r²SCAN+rVV10 predicts that rock-salt MgO with 1 Be for Mg in 16 formula units ((111) film clamped to the lattice of TiN, space group Cm, pseudocubic axes a ≤ b ≤ c) (remark: not checked against measurements) has a unit cell parameter a of 4.202 angstrom, a b of 4.204 angstrom, a lattice parameter c of 4.204 angstrom, a V/Z of 18.56 Å3 and a largest departure of a unit-cell angle from 90° of 0.8 deg.
transition-state theory on r²SCAN+rVV10 predicts that the reaction Hf(OiPr)4 → C12H27HfO4* + H* (by C-H scission; Hf(OiPr)4 = tetraisopropoxohafnium) at a full inhibitor layer of aniline (bound by aniline → C6H6N* + ½ H2; 5.4 per nm²), less one molecule per cell, on clean (111) facet of Cu (lateral cell area 1.48 nm², under 10 Pa of gas) (remark: not checked against measurements; with estimated vibrations) has an Arrhenius activation energy at 250 °C, relative to the adsorbed state of 1.49 eV, a log10 of the pre-exponential factor for the reaction from the adsorbed state in s⁻¹ at 250 °C of 11.9, a log10 of the rate constant from the adsorbed state in s⁻¹ at 250 °C of -2.4, a log10 of the backward rate constant (s⁻¹) at 250 °C of 6.1 and a log10 of the reaction probability per surface collision at 250 °C of -15.0.
r²SCAN+rVV10 gives h-BN-like AlN with 50% Sc substitution on the cation sublattice, layers constrained to be planar (relaxed lattice parameters and positions (zero stress), one Al24Sc24N48 SQS, no configurational averaging) a mean net Bader charge of Al of 2.50 e, a mean net Bader charge of Sc of 1.88 e and a mean net Bader charge of N of -2.19 e.
HSE06 predicts that interstitial H near the SiO2/Si0.75Ge0.25(001) interface, with the Si0.75Ge0.25 strained to Si (5.6 Å from interface 1 in a-SiO2, bonded to 1 O for q = +1 and to 1 Si for q = -1) (remark: one site in one model; its depth differs with its charge; this method missed its lab check) has a spacing of the (q/q−1) and (q+1/q) charge transition levels, U_eff = ε(q/q−1) − ε(q+1/q), at q = 0 of -1.31 eV.
ωB97M-V//ωB97X-D3(BJ) gives the entrance-channel complex of the gas-phase WOCl4 + H2O2 → WO(OOH)Cl3 + HCl protolysis (spin multiplicity 1) (remark: not checked against measurements) an enthalpy at 298 K with respect to the infinitely separated reactants of -59.9 kJ mol⁻¹.
DD-r²SCAN gives N on O's site in HfO2 (Pca21) (in its lowest form at each charge) (remark: not checked against measurements) a (+1/0) level relative to the valence band maximum of 1.92 eV, a pressure coefficient of the (+1/0) charge transition level with respect to the valence band edge of -17 meV/GPa and a pressure derivative of the (+1/0) level depth below the conduction-band minimum of 28 meV/GPa.
PBEsol + non-self-consistent spin-orbit coupling on rescaled r²SCAN geometries gives a free-standing (100) slab, 2.28 nm thick, of cubic Rh (Fm-3m, #225) (12 ML, T = 300 K, I ∥ [011]) (remark: not checked against measurements) a width-normalised ballistic conductance for a chemical potential shift of -0.2 eV of 49.3 G₀/nm, a width-normalised ballistic conductance for a chemical potential shift of -0.1 eV of 49.0 G₀/nm, a width-normalised ballistic conductance for a chemical potential shift of +0.1 eV of 50.3 G₀/nm and a width-normalised ballistic conductance for a chemical potential shift of +0.2 eV of 51.1 G₀/nm.
r²SCAN+rVV10//rev-vdW-DF2 gives the reaction of adsorbed BCl with adsorbed H to form adsorbed HCl and adsorbed B on molybdenum (321) (remark: the same calculation in rev-vdW-DF2 missed its lab check; only an estimate, as no saddle converged) an ETS − EIS, with the reactants adsorbed separately as the initial state of 3.25 eV.
r²SCAN on r²SCAN+rVV10 geometries predicts that a Cl atom (bonded to Al of the surface; one of 2 alike) of reacted SnCl4 (split into Cl3Sn (on Al and Ni) and Cl (on Al and Ni)) on bare, unpassivated (110) NiAl (at a coverage of 1.08/nm²) (remark: other products may be lower) has a ground-state partial charge on Cl from Bader analysis of -0.78 e, a Bader charge of Cl with the core hole (hole charge included) of -0.10 e, a gain in QTAIM electron population of the adsorbate due to the core hole (exaggerates the charge transfer) of 0.50 and a spread of the Cl 2p3/2 initial-state shifts across like atoms (highest minus lowest) of 0.09 eV.
HSE06 gives a ruthenium substitutional on zirconium in ferroelectric orthorhombic ZrO2 (atoms exchanged with reservoirs of the pure elements) (remark: a hybrid suits this metal reservoir poorly; not checked against measurements) a defect formation energy of the -1 charge state for EF at the valence band edge of 11.52 eV, a defect formation energy of the -2 charge state for EF at the valence band edge of 15.34 eV and a defect formation energy of the -4 charge state for EF at the valence band edge of 24.38 eV.
transition-state theory on r²SCAN+rVV10 gives the reaction O-H* + Mo(NtBu)2(NMe2)2 → O-Mo(NtBu)2(NMe2)* + HNMe2 (Mo(NtBu)2(NMe2)2 = bis(tert-butylimido)bis(dimethylamido)molybdenum) at a full inhibitor layer of acetic acid (bound by AcOH + OH* → C2H3O2* + H2O; 3.4 per nm²) on amorphous SiO2 with 4.1×10¹⁴ OH/cm² (lateral cell area 1.45 nm², under 10 Pa of gas) (remark: not checked against measurements; an unconfirmed saddle; one patch of a glass that a learned potential made; the separated products may be too high; the slab has a lower form; with estimated vibrations) a log10 of the net rate per site in s⁻¹ at 150 °C, ignoring competing reactions of -2.9, a log10 of the net rate per site in s⁻¹ at 250 °C, ignoring competing reactions of -3.6 and a log10 of the net rate per site in s⁻¹ at 350 °C, ignoring competing reactions of -4.0.
r²SCAN-D4//ωB97X-D3(BJ) gives the gas-phase dissociation MoCp2(OH)2 → MoCp2(OH) + OH (remark: not checked against measurements) a BDE(0 K) of 3.04 eV.
RPBE//rev-vdW-DF2 gives the reaction HCl* → Cl* + H* on Al/Sc-terminated Al3Sc(111) precovered with 8.6 Cl per nm² (A = 1.16 nm²) (remark: the reactant is unbound in this method, so this means little) an activation energy from the adsorbed reactant of 0.67 eV.
LDA gives Ga-doped wurtzite Al0.75Sc0.25N with Ga on 16.7% of cation sites ((0001) film, +2% biaxial strain, one Al28Sc12Ga8N48 SQS, single-domain) (remark: the same calculation in r2SCAN+rVV10 missed its lab check) a piezoelectric strain coefficient d33,f of a clamped thin film, normal to the film plane of 14.52 pm/V.
scalar-relativistic r²SCAN predicts that an isolated neutral Br–Ta atom pair (lowest-lying state found, central collision (b = 0), energy in the centre-of-mass frame) (remark: not checked against measurements; lacks spin-orbit coupling, which matters here) has a distance of closest approach r0 at E = 1 eV of 1.843 angstrom, a distance of closest approach r0 at E = 3 eV of 1.775 angstrom, a distance of closest approach r0 at E = 10 eV of 1.631 angstrom, a distance of closest approach r0 at E = 30 eV of 1.429 angstrom and a distance of closest approach r0 at E = 100 eV of 1.163 angstrom.
PBE0-D3(BJ) gives gaseous Mg(NCO)2 a magnitude of the dipole moment of 0.00 D, an E_HOMO of -8.35 eV, a calculated frontier orbital energy gap of 6.67 eV, a ZPE of 70.8 kJ mol⁻¹, a S°_298 of 342 J/(mol K) and a harmonic vibrational frequency of the most intense IR band of 2352 cm⁻¹.
LAK on r²SCAN geometries predicts that Ge (Fd-3m) doped with 1.56 at.% substitutional B (6.8×10²⁰ cm⁻³) (periodically doped with neutral impurities, r2SCAN cell parameters from before doping, excluding SOC, CB edge read at the L point) (remark: not checked against measurements) has a ΔEV on doping (host-core aligned) of 0.057 eV, a VBM spectral weight of 99 %, a B share of the VB edge of 1.3 %, a ΔEC on doping (host-core aligned) of 0.023 eV, a CBM spectral weight of 99 % and a B-projected weight of the conduction-band edge of 1.0 %.
HSE06-D3(BJ)//r²SCAN+rVV10 predicts that the reaction O-H* + TiCl4 → O-TiCl3* + HCl (first ligand exchange) on hydroxylated beta-Ga2O3 (010) surface with 5.8 terminal and 5.8 bridging OH groups per square nanometre (surface supercell of 1.37 nm²) (remark: r2SCAN+rVV10 missed its lab check on barriers; other bonds change too) has an activation energy from an intermediate of 0.72 eV, an ETS relative to separated reactants of -1.42 eV, a reverse activation barrier with an intermediate as starting state of 0.84 eV and an energetic span of the reaction path, desorption included (largest rise from any state to a later one) of 1.15 eV.
B2GP-PLYP-D3(BJ)//ωB97X-D3(BJ) predicts that gas-phase Br⁺ formation via e⁻ + TiBr → Ti + Br⁺ + 2e⁻ (remark: not checked against measurements; includes a large, rough spin-orbit shift; a ground state's spin is unsure) has a minimum energy thermochemically required for the reaction at 0 K of 15.33 eV.
r2SCAN predicts that H_i in a-In-Ga-Zn-O (In:Ga:Zn = 1:3:2) (total charge -1, r(H–Zn) = 1.63 Å, r(H–Ga) = 1.80 Å, r(H···O) = 2.51 Å to the nearest O) (remark: a learned potential made the glass; this method's wavenumbers just missed their lab check) has a highest harmonic wavenumber of H of 1641 cm⁻¹ and a QB(H) of -0.46 e.
HSE06-D3(BJ) on r²SCAN+rVV10 geometries gives an individual P atom on a suspended, defect-free single-layer h-BN membrane (remark: r2SCAN+rVV10 missed the one such barrier measured; bonds of the sheet break open; the guest pulls one of the sheet's atoms from its place; the atom probably desorbs more easily than it passes; assumes that the spin changes freely; partly strain, at r2SCAN+rVV10's lattice constant) a permeation barrier across the sheet relative to the landing site of 5.95 eV.
r2SCAN predicts that an O atom (bonded to 4 In; 2.92 Å from the defect) at an O vacancy holding two H (charge 0; as two H on metals; the missing O was bonded to 3 In; nearest metals In at 2.0 Å, In at 2.1 Å, In at 2.3 Å, In at 2.8 Å and In at 3.3 Å) in amorphous oxide of In and Zn in the atomic ratio 5:1 (remark: such values missed their lab check; a learned potential made the glass; the sign means little, as η is near 1) has a ¹⁷O quadrupolar coupling constant C_Q of 1.21 MHz and an asymmetry parameter η of the electric field gradient tensor of 0.95.
r²SCAN-D4//ωB97X-D3(BJ) predicts that the gas-phase dissociative ionization e⁻ + AlFI → AlI⁺ + F + 2 e⁻ (remark: not checked against measurements) has a minimum energy thermochemically required for the reaction at 0 K of 13.47 eV.
scalar-relativistic ωB97M-V predicts that an isolated neutral P–Tl atom pair (zero of energy at infinitely separated atoms, lowest electronic state obtained) (remark: not checked against measurements; lacks spin-orbit coupling, which matters here) has an interatomic potential at 1 Å of 139.9 eV, an interatomic potential at 1.1 Å of 89.25 eV, an interatomic potential at 1.2 Å of 57.77 eV, an interatomic potential at 1.3 Å of 37.55 eV, an interatomic potential at 1.4 Å of 24.24 eV and an interatomic potential at 1.5 Å of 15.36 eV.
HSE06 predicts that a zinc-site vacancy paired with a hydrogen interstitial defect in wurtzite ZnO (charge 0, spin 1/2, about C1 symmetry, nucleus: O with 4 Zn at 1.95 to 1.99 Å, 3.02 Å from the atom with the most spin) has a spin-up minus spin-down p occupation in the atom's PAW sphere of 0.032 electrons.
r2SCAN gives an In atom (neighbours O at 2.06, 2.08, 2.17, 2.20 and 2.22 Å; nearest metal Zn at 2.91 Å; 3.12 Å from the defect) at interstitial H (charge 0; as H on metal; nearest metals Zn at 1.8 Å, Zn at 1.8 Å, In at 3.0 Å, In at 3.1 Å and Zn at 3.2 Å) in amorphous oxide of In and Zn in the atomic ratio 1:2 (remark: a learned potential made the glass; the structure isn't a minimum in HSE06; this form is never the stable one in HSE06) a spin-up minus spin-down s-electron count in the atomic PAW sphere of -0.001 electrons, an on-site p spin magnetisation within the PAW radius of -0.001 electrons and a d contribution to the atomic spin moment inside the PAW sphere of 0.000 electrons.
ωB97M-V/SMD//B3LYP-D4 gives aqueous Si(CH2SiH3)(OH)2-NHSiH3 (before any attack on the bond shown by the dash) a Wiberg bond order (WBO) of the silicon–nitrogen bond to the leaving group of 0.77, an IAO atomic charge at the Si centre of 1.80 e, an IAO partial charge of the leaving nitrogen atom of -1.21 e, an E_HOMO of -9.756 eV and an energy of the lowest unoccupied molecular orbital (which may be diffuse) of 0.785 eV.
r2SCAN predicts that interstitial O in rutile SnO2 (P42/mnm) (charge 0, C2 symmetry, local vibrational mode: the only one, mainly a stretch of O-O) (remark: its lab check passed, but had no case like this) has a harmonic wavenumber ν̃ of 920 cm⁻¹, a harmonic vibrational frequency with ¹⁸O substituted for ¹⁶O at the defect O atom of 894 cm⁻¹ and a harmonic vibrational frequency with one ¹⁶O atom 1.49 Å from the defect's O replaced by ¹⁸O of 894 cm⁻¹.
optB88-vdW//rev-vdW-DF2 gives the reaction cyclo[CH(SiCl2)CHCHCHCH]* → (Cp)* + SiCl2* on Si-terminated ZrSi2(021) (axes c < a < b) (remark: not checked against measurements) a reaction energy E_rxn, non-interacting separate adsorbates of -0.34 eV.
ωB97M-V//ωB97X-D3(BJ) gives the unimolecular gas-phase decomposition of ZrF4(PH3) to ZrF4 + PH3 (remark: not checked against measurements) a BDE(0 K) of 0.35 eV.
DD-RSH-CAM predicts that a sodium substitutional on molybdenum in 2H-MoSe2 (P63/mmc, #194) has a dNN(Na–Se) at q = 0 of 2.67 angstrom, a magnitude of the Na displacement from its lattice site for defect charge 0 of 0.05 angstrom, a dNN(Na–Se) at q = -1 of 2.67 angstrom, a magnitude of the Na displacement from its lattice site for defect charge -1 of 0.01 angstrom, a dNN(Na–Se) at q = -2 of 2.66 angstrom and a magnitude of the Na displacement from its lattice site for defect charge -2 of 0.02 angstrom.
r²SCAN on r²SCAN+rVV10 geometries gives an M-phase (P21/c) Hf0.5Zr0.5O2 (-111) film with 2 layers of metal ions and vacuum on both sides (Hf planes alternating with Zr planes, H2O coverage: 4 per 44 Å² cell on each face) (remark: not checked against measurements; some molecules are loosely bound and turn easily; sensitive to the arrangement of H) a size of the vacuum-level shift from one face to the other of 0.01 eV.